{"formula": "NbIr2Rh", "sg": "No. 123", "case": "neutral Rh-on-Ir antisite (Rh(Ir)), 32-atom supercell, referenced to the pure elements", "xc": "GGA-PBEsol", "formation enthalpy [eV]": 0.10}
{"formula": "ordered Sn0.3Ge0.7", "sg": "No. 44", "case": "neutral missing Sn atom (v(Sn)) (site 3 of 3), 30-atom cell, Sn-rich growth conditions", "xc": "r2SCAN+SOC", "remark": "doubtful: it includes the strain energy of another functional's geometry", "formation enthalpy [eV]": 2.74}
{"formula": "Hf2PdAg3", "sg": "No. 99", "case": "neutral missing Ag atom (v(Ag)) (next to 4 Ag, 5 Hf and 1 Pd), 24-atom supercell, referenced to the pure elements", "xc": "optPBE-vdW", "formation enthalpy [eV]": 1.35}
{"formula": "Pd4Cu3Sn2", "sg": "No. 12", "case": "neutral missing Sn atom (v(Sn)), 36-atom supercell, referenced to the pure elements", "xc": "BEEF-vdW", "remark": "doubtful: it includes the strain energy of another functional's geometry", "formation enthalpy [eV]": 1.42}
{"formula": "FrTl2F7", "sg": "No. 65", "case": "neutral missing F atom (v(F)) (5-fold site), 30-atom supercell, referenced to the pure elements", "xc": "GGA-PBEsol", "formation enthalpy [eV]": 2.43}
{"formula": "Mg3ScNi4", "sg": "No. 123", "case": "neutral missing Ni atom (v(Ni)) (next to 8 Mg and 6 Ni), 32-atom supercell, referenced to the pure elements", "xc": "GGA-PBEsol", "formation enthalpy [eV]": 0.45}
{"formula": "TiMnO4", "sg": "No. 66", "case": "neutral missing O atom (v(O)) (next to 1 Mn and 2 Ti), 36-atom supercell, referenced to the pure elements", "xc": "HSE06", "remark": "doubtful: it includes the strain energy of another functional's geometry", "formation enthalpy [eV]": 2.90}
{"formula": "TaMnGa2", "sg": "P4/mmm", "case": "neutral Ga-on-Ta antisite, 32-atom cell, from the pure elements", "xc": "PET-OMat-S (machine-learned potential)", "formation enthalpy [eV]": 0.67}
{"formula": "LaAgCuZn3", "sg": "No. 187", "case": "neutral missing Cu atom (v(Cu)), 36-atom supercell, referenced to the pure elements", "xc": "GGA-PBEsol", "formation enthalpy [eV]": 0.81}
{"formula": "InGaS3", "sg": "P61", "case": "neutral S vacancy (site 1 of 3), 30-atom cell, from the pure elements", "xc": "HSE06", "formation enthalpy [eV]": 2.43}
{"formula": "BaIrRhP2", "sg": "No. 119", "case": "neutral missing Ba atom (v(Ba)), 25-atom supercell, referenced to the pure elements", "xc": "r2SCAN+SOC", "formation enthalpy [eV]": 2.40}
{"formula": "BaFeAl3", "sg": "No. 221", "case": "neutral Al-on-Fe antisite (Al(Fe)), 35-atom supercell, referenced to the pure elements", "xc": "GGA-PBEsol", "formation enthalpy [eV]": 2.65}